DFT results

According to optB88-vdW//rev-vdW-DF2, the reaction Si2Cl6* → 2 SiCl3* on Si-terminated PtSi(011) (axes b < a < c) precovered with 15.8 Si per nm² (periodic surface cell of 1.58 square nanometres) (remark: the same calculation in rev-vdW-DF2 missed its lab check on clean surfaces' barriers; the search may have missed a lower arrangement of the layer; DFT didn't follow the whole path; the clean surface's value is doubtful; it binds differently on the clean surface) has a ΔETS relative to the clean surface (gas-phase reference for both) of 0.07 eV.
At the DFT (r2SCAN) level, Iᵢ in TiSi (Pnma) (alternative low-energy site, I kicks out a host Si atom and occupies its site, coordinated by 7 Ti and 4 Si, 0.10 Å from the nearest ideal Si position, with host Si displaced off-lattice) shows a lowest of the three local vibrational mode energies of I (host atoms fixed) of 19 meV, an I LVM energy (middle of 3 modes, fixed host) of 20 meV and a highest vibrational mode energy ħω of I (host atoms fixed) of 22 meV.
At the r2SCAN+rVV10 level, a loss peak (mostly the B-F stretch of F bonded to B) in the infrared difference spectrum (after less before, reacting groups only, field normal to the surface, 20 cm-1 line width) of the step F* + BF2* → BF3 (earlier: BF3 dissociates at its bond to F) on clean Mo(110) (slab model with a cell area of 1.1 nm²) (remark: not checked against measurements; the product may have lower forms) shows a loss of infrared intensity per cell, expressed as that of a single line of equal height of 85 km/mol.
According to r2SCAN+rVV10, an I atom (bonded to Hf) of intact adsorbed HfI4 on bare monoclinic-phase HfO₂ (1̄11) substrate (surface concentration Γ = 0.76 nm⁻²) has a bond distance R(I–Hf) of 2.74 angstrom and a perpendicular height above the outermost heavy atom of the adsorbate-free substrate of 3.9 angstrom.
According to ωB97M-V/SMD//B3LYP-D4, the reaction of neutral HF with Si(OH)₃-CH₂F in water that breaks the Si-C bond (cluster model of an as-made or post-plasma low-k film) (associative attack at 1 molar etchant, with 3 more water molecules included explicitly) (remark: this method missed its lab check) has an electronic part (gas phase) of the Gibbs activation barrier at 25 °C of 71.0 kJ mol⁻¹, a contribution of implicit solvation to the free energy of activation at 25 °C of 17.9 kJ mol⁻¹, a zero-point correction to the Gibbs free energy barrier at 25 °C of 5.5 kJ mol⁻¹, a thermal enthalpy component of the free energy barrier at 25 °C of -2.8 kJ mol⁻¹ and a contribution of the entropy of activation to ΔG‡ at 25 °C (−TΔS‡) of 56.1 kJ mol⁻¹.
At the HSE06 ΔSCF level, an O atom (bonded to 1 Al at 1.74 Å and 1 Zr at 1.89 Å with an angle of 126°; bonded to the added Al; 0.5 Å into the orthorhombic Hf0.5Zr0.5O2 from the interface) at an O vacancy with 2 Al in place of Hf and Zr beside it (charge -2; 1.0 Å into the orthorhombic Hf0.5Zr0.5O2 from the interface) in a stack of orthorhombic Hf0.5Zr0.5O2(100) on amorphous SiO2 (remark: atoms' shifts narrowly missed their lab check; one small model of the interface; the alloy is an ordered stand-in) shows an O 1s XPS shift relative to the mean line of pristine orthorhombic Hf₀.₅Zr₀.₅O₂ of -1.23 eV.
According to PBEsol ΔSCF on r2SCAN+rVV10 geometries, an Al atom (bonded to 3 I, and to O of the surface) of intact adsorbed AlI3 on α-cristobalite SiO₂(101) slab with single (Q3) silanols at a coverage of 4.9 nm⁻² (surface concentration Γ = 0.61 nm⁻²) (remark: not checked against measurements) has an aluminum 2p3/2 core-electron binding energy shift (ΔCEBE) from Al bonded to 3 I in gaseous AlI₃ of -0.84 eV.
According to ωB97X-D3(BJ), the first-order saddle point along the gas-phase oxidative-addition pathway from PtCl₂(CO)₂ + SiHCl₃ to PtH(SiCl₃)Cl₂(CO)₂ (singlet-state reaction) has a Si-H distance (breaking bond) of 1.60 angstrom, a Mayer bond order of the breaking Si–H bond of 0.71, a bond-forming Pt···Si distance of 2.65 angstrom, a Mayer bond order of the forming Pt-Si bond of 0.28, a bond-forming Pt···H distance of 1.77 angstrom and a Mayer bond order of the forming Pt-H bond of 0.23.
According to PBEsol ΔSCF on r2SCAN+rVV10 geometries, an N atom (bonded to 2 C and Ta) of intact adsorbed Ta(NtBu)(NEt2)3 on bare Ir(111) (coverage 0.63 per nm²) (remark: its lab check passed, but had no case like this) has a BE(N 1s) relative to the Fermi edge with single-line experimental calibration of 397.93 eV.
At the r2SCAN with half a core hole level, an O atom (of a hydroxyl; neighbours Zn at 2.08 Å (which has 5 O), In at 2.16 Å (6 O); H at 0.976 Å; 0.98 Å from the defect) at interstitial H (charge +1; as a hydroxyl; nearest metals In at 2.4 Å, In at 2.4 Å, Ga at 2.4 Å, Zn at 2.6 Å and Zn at 3.2 Å) in amorphous In-Ga-Zn oxide (In:Ga:Zn = 3:1:2) (1 eV broadening, energy scale calibrated to ZnO's measured peak) (remark: such values missed their lab check; a learned potential made the glass) shows an O K-edge absorption threshold (taken at a cross-section of 0.25 Mb) of 533.19 eV, a center of mass of the O K-edge XAS spectrum between 528 and 548 eV of 539.74 eV, an energy position of peak 1 of 2 in the O K-edge X-ray absorption near-edge structure of 537.2 eV and an energy of the 2nd of 2 maxima in the oxygen K-edge X-ray absorption spectrum of 540.6 eV.
According to LDA on r2SCAN+rVV10 geometries, a ferroelectric Pca2_1 Hf₀.₅Zr₀.₅O₂(111) film sandwiched between Ru(0001) electrodes under short-circuit conditions (6-cation-plane ordered-alloy film, hcp Ru electrodes strained to the film's in-plane lattice, abrupt monodomain model, P referenced to cubic fluorite, top electrode's interfacial plane replaced by Nb, polarization directed away from the top interface) (remark: the same calculation in HSE06 missed its lab check) has an electron Schottky barrier height with polarization pointing away from the interface of 0.74 eV, an electron SBH at the interface on the head side of the polarization vector of 1.67 eV, a hole barrier Φh at the interface with negative bound polarization charge of 3.24 eV and a Schottky barrier for holes ΦBp (P toward the contact) of 2.31 eV.
According to B3LYP-D4/C-PCM, the third intermediate in the aqueous cleavage of the Ge-O bond of GeF3-OSi(OH)3 (a cluster model of a silicate of Ge) by F⁻ (3 further explicit waters, etchant at 1 mol/L, associative path; at this point: adduct) has a r(Ge–O_leaving) of 2.068 angstrom.